First-principles data

Within PBE0-D3(BJ)//ωB97X-D3(BJ), the gas-phase dissociative electron attachment e⁻ + Pt(CO)3(NH3) → Pt(CO)2(NH3)⁻ (as loosely held pieces) + CO (remark: not checked against measurements) is found to have a thermochemical onset at 0 K of 0.05 eV. a Si dangling bond (backed by three N) with Sb in place of the Si near the interface of SiO2 on Si3N4 (6.8 Å into the amorphous Si3N4 from interface 1) was studied in HSE06 (remark: one site in one model; this method missed its lab check), where its isotropic 121Sb hyperfine parameter at the most spin-polarized atom in charge state -1 equals 89.7 MHz. adsorbed CH3C on the (110) surface of tungsten (1.14 nm² cell) was studied in r2SCAN+rVV10//rev-vdW-DF2, where its integral formation energy per adsorbate at 10.5 nm⁻², CH4(g)/H2(g) references equals 1.28 eV. Within ωB97M-V//ωB97X-D3(BJ), the dissociation of rearranged Al(CF3)Cl⁺ into Al(CF3)⁺ and Cl in the gas phase (remark: not checked against measurements) is found to have an E_diss at 0 K of 5.54 eV. wurtzite AlN with Zn on 16.7% of the cation sites and Ta on 8.33% of the cation sites (stress-free, one quasi-random Al36Zn8Ta4N48 cell, single domain) was studied in r2SCAN (remark: not checked against measurements), where its stiffness tensor element c11 equals 347 GPa, its stiffness tensor element c12 equals 135 GPa, its stiffness tensor element c13 equals 110 GPa, its stiffness tensor element c33 equals 323 GPa and its stiffness tensor element c44 equals 100 GPa. the aqueous cleavage of the Si-Ge bond of SiH(OH)2-GeH3 (a cluster model of SiGe) by HF2⁻ (3 further explicit waters, etchant at 1 mol/L, associative path) was studied in DLPNO-CCSD(T)/CBS//B3LYP-D4 plus ωB97M-V/SMD solvation (remark: this method missed its lab check), where its Gibbs energy change ΔG for forming the prereaction complex from the separated reactants at 25 °C equals 13.7 kJ mol⁻¹, its activation free energy from the separated reactants to the first transition state (Si–F bond formation) at 25 °C equals 53.5 kJ mol⁻¹, its G(first intermediate, adduct) − G(separated reactants) at 25 °C equals 25.3 kJ mol⁻¹, its ΔG_TS2 relative to the free reactants (Si-Ge breaking, T = 25 °C) equals 34.6 kJ mol⁻¹, its relative Gibbs energy ΔG of INT2 (bond cleaved, incoming group bound to the central atom, 25 °C, separated reactants as zero) equals 10.0 kJ mol⁻¹ and its G(TS3, 3 H transfers) − ΣG(isolated reactants) at 25 °C equals 21.9 kJ mol⁻¹. Within transition-state theory on HSE06-D3(BJ)//r2SCAN+rVV10 with a CCSD(T) cluster correction, the reaction CH3* + H* → CH4(g) (recombinative desorption) at two neighbouring rebonded atoms at a step's foot (Si-CH3 and Si-H) on otherwise H-covered Si(001)-2×1 with rebonded SB steps (4.73 nm² cell) (remark: r2SCAN+rVV10 missed its lab check on barriers; a state with two lone dangling bonds may have a lower, spin-polarized form) is found to have a log10(k/s⁻¹) at 400 °C of -11.3, a log10(k/s⁻¹) at 600 °C of -5.7, a log10(k/s⁻¹) at 800 °C of -2.1 and a log10(k/s⁻¹) at 1000 °C of 0.3. Within r2SCAN, H segregated at the Σ9 (221)[1-10] symmetric tilt grain boundary in bcc Mo (one solute atom per 0.89 nm²) (remark: this method missed its lab check) is found to have a min E_seg vs. interstitial solute in bulk Mo (E_seg < 0: segregation favored) of -0.89 eV. Within ωB97X-D3(BJ), gaseous SiBr(NMe2)3 (name: bromotris(dimethylamino)silane) is found to have a q_Hirshfeld(Si) of 0.43 e, a q_Hirshfeld(Br) of -0.17 e and a Hirshfeld fragment charge of each dimethylamide ligand of -0.09 e. a substrate-free HfO2 film 8 cation layers thick, cut parallel to the (112) plane of the tetragonal P42/nmc crystal (indexed on a 3.6 × 3.6 × 5.2 Å cell, with 3 × (O added as a peroxide) on each face per 36 Å² cell) was studied in r2SCAN on r2SCAN+rVV10 geometries (remark: not checked against measurements), where its total energy of the corresponding bulk phase relative to the bulk m-phase (P21/c) equals 147.5 meV per cation. Within PBEsol (partly with r2SCAN force constants) + T-matrix and Boltzmann transport, Zr on Ge's site in diamond-cubic Ge (space group Fd-3m) (neutral, Zr relaxed off the site, 1e20 defects/cm³, 300 K, relaxation-time approximation) (remark: the same calculation in r2SCAN missed its lab check; from a small supercell, whose images affect the defect strongly; the host's gap nearly or wholly closes in this functional) is found to have a frequency below which phonons contribute 50% of κL of 0.81 THz and a MFP below which phonons contribute 50% of the lattice thermal conductivity of 1000 nm. Nb4CoSi (space group P4/mcc) (r2SCAN structure) was studied in LAK + Boltzmann transport with a constant relaxation time (remark: the same calculation in r2SCAN missed its lab check on Hall coefficients for a constant mean free path; a component's sign depends on the scattering that is assumed), where its ordinary Hall effect (OHE) coefficient in a weak a-axis magnetic field at 295 K (negative for electrons) equals 1.92 ×10⁻¹⁰ m³/C, its low-field ordinary RH (295 K, H ∥ c) equals 2.27 ×10⁻¹⁰ m³/C and its directional mean of the ordinary Hall coefficient for ωcτ ≪ 1 at 295 K (RH < 0 for electrons) equals 2.04 ×10⁻¹⁰ m³/C. the aqueous cleavage of the Ga-P bond of Ga(OH)2(H2O)-PH2 (a cluster model of GaP) by HCl (3 further explicit waters, etchant at 1 mol/L, its parts already together, a path on which the metal first binds the new group) was studied in ωB97M-V/SMD//B3LYP-D4 (remark: this method missed its lab check; the change with temperature is unreliable; the metal has fewer neighbors than in many solids, so may react far more easily than its film; the metal may hold too few waters; ωB97M-V's barriers on metals are below measured ones), where its activation free energy at 80 °C (largest rise from the reactants or any earlier minimum) equals 74.8 kJ mol⁻¹ and its lg(k/s⁻¹) per bond from Eyring theory at 80 °C and c(preassociated etchant) = 1 mol/L equals 1.8. gaseous TaFCl2 (name: dichlorofluorotantalum) was studied in PBE0-D3(BJ)//ωB97X-D3(BJ) (remark: not checked against measurements), where its vertical photodetachment energy of the anion equals 1.32 eV. The point defect H_i in cubic boron nitride (charge +1, Cs symmetry, atom: the defect's H, with 1 N and 1 B as neighbours) was studied in r2SCAN, where its largest wavenumber from the one-atom partial Hessian (rest of the lattice frozen) equals 3424 cm-1, its Einstein wavenumber along the intermediate principal axis (all other atoms fixed) equals 1356 cm-1 and its ν̃_E (softest axis, all other atoms fixed) equals 728 cm-1. gaseous Mg(NH2)(OtBu) (name: amido(tert-butoxo)magnesium) was studied in ωB97X-D3(BJ), where its distance between Mg and N equals 1.886 Å, its distance between Mg and O equals 1.767 Å and its angle N-Mg-O equals 180 degrees. The reaction Mo(PhEt)2 → C16H19Mo* + H* (by C-H scission, on the surface's metal atoms; Mo(PhEt)2 = bis(ethylbenzene)molybdenum) at a full inhibitor layer of pyridine (bound by pyridine → C5H4N* + ½ H2; 4.5 per nm²), less one molecule per cell, on bare TiN(100) (1.78 nm² cell, gas at 10 Pa) was studied in transition-state theory on r2SCAN+rVV10 (remark: not checked against measurements; an unconfirmed saddle; with estimated vibrations), where its Ea(from adsorbed state, 250 °C) in the Arrhenius rate law equals 1.96 eV, its log₁₀ of the Arrhenius prefactor for the surface reaction starting from the adsorbed state, in s⁻¹, at 250 °C equals 12.8 and its log10(k/s⁻¹) from the adsorbed state at 250 °C equals -6.1. B-doped SiGe (F-43m, 7.3×10²⁰ cm⁻³, 3.12% of Si sites substituted) (ordered alloy, periodic array of neutral dopants, at the undoped r2SCAN lattice, no spin-orbit coupling) was studied in HSE06 on r2SCAN geometries (remark: not checked against measurements), where its conduction band energy at the L point with respect to the CBM in the pristine host equals 0.427 eV and its conduction valley shift (EL − Ec)_doped − (EL − Ec)_undoped equals -0.026 eV. H3PO4-mediated Si–N bond cleavage in the Si(NH2)2F-NHSiH3 cluster model of SiN_x in water (1 further explicit water, etchant at 1 mol/L, associative path) was studied in ωB97M-V/C-PCM//B3LYP-D4 (remark: this method missed its lab check), where its Gibbs energy change ΔG for forming the prereaction complex from the separated reactants at 25 °C equals 20.5 kJ mol⁻¹, its activation free energy from the separated reactants to the first transition state (Si–O bond formation) at 25 °C equals 17.7 kJ mol⁻¹, its G(first intermediate, adduct) − G(separated reactants) at 25 °C equals -37.5 kJ mol⁻¹, its Gibbs free energy of TS2 (2 H transfers) relative to the separated reactants at 25 °C equals -9.6 kJ mol⁻¹, its ΔG(IM2) relative to isolated reactants (adduct, T = 25 °C) equals -59.9 kJ mol⁻¹ and its TS3 free energy referenced to the free reactants (Si-O bond making, 25 °C) equals -28.1 kJ mol⁻¹. splitting of Si(CH3)2F–OSiH3 (a cluster mimicking low-k organosilica) at the Si–O bond by H3PO4 under aqueous conditions (3 further explicit waters, etchant at 1 mol/L, associative path) was studied in ωB97M-V/SMD//B3LYP-D4 (remark: this method missed its lab check), where its electronic energy ΔE of the prereaction complex referenced to the free reactants equals -32.1 kJ mol⁻¹, its electronic energy ΔE of the first TS (formation of the silicon-oxygen bond) with the isolated reactants as zero equals 6.0 kJ mol⁻¹, its electronic energy change on forming the intermediate adduct from the isolated reactants equals 2.9 kJ mol⁻¹, its electronic energy of TS2 (Si–O bond cleavage and 3 H transfers) relative to separated reactants equals 26.3 kJ mol⁻¹ and its electronic energy of the product complex relative to the isolated reactants equals -35.6 kJ mol⁻¹. C2H6(ads) on the mixed Si–Ti termination of C54-TiSi2(131) (unit cell edges a < b < c) was studied in rev-vdW-DF2 (remark: this method missed its lab check), where its binding energy to the surface (negative if bound) equals -0.59 eV and its ΔE_form (ref. CH4(g) and H2(g)) equals 0.13 eV. Within r2SCAN+rVV10//rev-vdW-DF2, the reaction AlH2* + CuCl* → AlH2Cl* + Cu* on Cu(111) (remark: the same calculation in rev-vdW-DF2 missed its lab check; the saddle is only one stage's, and another may be higher; a lower minimum lies just before the saddle; DFT didn't follow the whole path; the top lies below the separated reactants or products) is found to have an activation energy Ea (reference: reactants adsorbed separately) of -0.07 eV. Within rev-vdW-DF2, one Zn atom filling a single Si vacancy 4.4 Å beneath the Co/Si-terminated (100) facet of CoSi (remark: this method missed its lab check on pure metals; the clean slab may be magnetic) is found to have a Zn-for-Si substitution energy vs. solid zinc and silicon of 1.19 eV. Se on N's site in wurtzite GaN (space group P63mc) (charge +1, no free-carrier scattering, 1e20 defects/cm³) was studied in HSE06 (partly with r2SCAN force constants) + T-matrix and Boltzmann transport (remark: the same calculation in r2SCAN missed its lab check on dopants that give free carriers), where its average phonon-defect scattering rate at 1 THz due to the mass difference only equals 0.039 ns⁻¹, its average phonon-defect scattering rate at 1.5 THz due to the mass difference only equals 0.21 ns⁻¹, its average phonon-defect scattering rate at 2 THz due to the mass difference only equals 0.72 ns⁻¹, its average phonon-defect scattering rate at 3 THz due to the mass difference only equals 5.1 ns⁻¹, its average phonon-defect scattering rate at 4 THz due to the mass difference only equals 26 ns⁻¹ and its average phonon-defect scattering rate at 6 THz due to the mass difference only equals 14 ns⁻¹. A Si atom (bonded to 3 O at 1.63 to 1.64 Å and 1 Si at 2.43 Å; 1.4 Å into the amorphous SiO2 from the interface) in a stack of 1.5% biaxially compressed SiO2/Si(001) was studied in PBEsol ΔSCF on HSE06 geometries (remark: atoms' shifts narrowly missed their lab check; one small model of the interface; the frozen core made Si's shifts 12% too large in test molecules; includes this model's interface dipole), where its Si 2p core-level shift with respect to the mean binding energy in the silicon interior equals 2.85 eV, its Si 2p BE shift due to initial-state effects, relative to the average BE inside the Si equals 1.68 eV and its electronic relaxation contribution to the Si 2p BE shift from the average over interior atoms of the silicon layer equals 1.17 eV. Within r2SCAN, an O atom (bonded to 2 In and 1 Ga; 2.37 Å from the defect) at interstitial H (charge -1; as a hydroxyl; nearest metals Zn at 2.5 Å, Ga at 2.5 Å, In at 2.7 Å, In at 2.8 Å and Ga at 3.0 Å) in amorphous mixed oxide of indium, gallium and zinc in the atomic proportions 3:2:1 (remark: not checked against measurements; a learned potential made the glass; metals trap two of the electrons, and in HSE06 such forms are almost never as stable as charge +1; without the cell's charged background, about 0.2 eV higher per unit of positive charge; with the core hole its sign may differ) is found to have an initial-state contribution to the O 1s binding energy shift from the average over O atoms in the defect-free film of -0.39 eV and an initial-state ΔBE(O 1s) vs. the same atom without the defect of -0.10 eV. Within r2SCAN, the V_O+H complex in a-GaZnO with Ga:Zn = 1:2 (charge -1, with H bonded to Zn at 1.74 Å, Zn at 1.81 Å, and 2.68 Å from the nearest O) (remark: a learned potential made the glass; this method's wavenumbers just missed their lab check) is found to have a maximum harmonic vibrational wavenumber of H of 1150 cm-1 and a Bader charge of H of -0.47 e. Within B3LYP-D4/C-PCM, the aqueous-phase HOCl oxidation of the Si(SiH3)2(OH)-SiH3 cluster model of Si at its Si-Si bond (3 further explicit waters, etchant at 1 mol/L, one-step oxidation) (remark: this method missed its lab check) is found to have an increase in Gibbs energy at 25 °C across the pair of points setting the barrier in ωB97M-V of 74.9 kJ mol⁻¹. Within RPBE//rev-vdW-DF2, Ru(0001): C2H6* → 2 CH3* is found to have a TS energy vs. gas-phase reactant of 2.72 eV. An ordered monolayer of the phosphonic acid C4H11O3P (R-PO(OH)2 → RPO3H* + ½ H2, R = butyl) on bare Ta(110) (3.72 molecules per nm², 2 per cell) was studied in BEEF-vdW on rev-vdW-DF2 geometries (remark: this kind of calculation missed its lab check; such changes were mostly too negative), where its ΔΦ equals -2.33 eV. Within ωB97M-V//ωB97X-D3(BJ), the dissociative attachment of a free electron to CBrI3 (gas phase, products CI3⁻ and Br) (remark: not checked against measurements) is found to have a thermochemical onset at 0 K of -0.23 eV. Within PBE0-D3(BJ)//ωB97X-D3(BJ), the gas-phase ion-pair formation e⁻ + Fe(C2Me2)(CO)3 → Fe(C2Me2)(CO)2⁻ + CO⁺ + e⁻ (C2Me2: 2-butyne) (remark: not checked against measurements; the double hybrid and the other functionals disagree) is found to have a thermochemical onset at 0 K of 13.81 eV.